First-principles data

Calculations on a neutral Zr vacancy in HfZrCN [P4/mmm] (32-atom cell, from the pure elements) with PET-MAD-S 1.6 (machine-learned potential) yield a formation enthalpy of 4.62 eV.

With SevenNet-l3i5 (machine-learned potential), we obtain for ordered AlP₀.₅As₀.₅ [P3m1, no. 156] an atomic volume of 22.0 Å³ per atom.

With PET-OMAD-S+D3(BJ) (machine-learned potential), we obtain for a 2D sheet of BiSbSeTe₂ [C2/m, no. 12] (1L) a formation energy from the elements of -0.11 eV per atom.

With GGA-PBEsol, we obtain for the (010) facet of CuAl₂ [Cmcm, no. 63] (film thickness 11.7 Å) a surface energy γ of 1.30 J m-2.

Calculations on Al₂NiCo [P4/mmm, no. 123] with SevenNet-l3i5 (machine-learned potential) yield an atomic volume of 11.9 Å³ per atom.

Calculations on a neutral aluminum-on-scandium antisite defect (Al_Sc) (site 1 of 2) in ordered Sc₀.₆Al₀.₄N [C2/m, no. 12] (30-atom cell, μi = μi(pure element)) with MACE-MPA-0+D3(BJ) (machine-learned potential) yield a formation enthalpy of 1.57 eV.

Calculations on a neutral vacant sulfur site (Va_S) (site 4 of 4) in Cd₃Mg₃S₄Se₂ [Cm, no. 8] (periodic cell with 36 atoms) with HSE06@PBE yield a theoretical max. energy gap near EF of 1.448 eV and a theoretical HOMO-LUMO energy gap ΔEHL of 1.448 eV.

Calculations on the (010) facet of GaV₃ [Cmmm, no. 65] (film thickness 8.3 Å) with GGA-PBE yield an E_vac − EF of 4.48 eV.